DFT results

| formula | symmetry | case | theory | ML-potential diffusion barrier for interstitial F [eV] |
|---|---|---|---|---|
| InAlF6 | No. 74 | ion: F, by: interstitial, directions: 1 | a learned potential (on structures that it relaxed and DFT didn't) | 1.04 |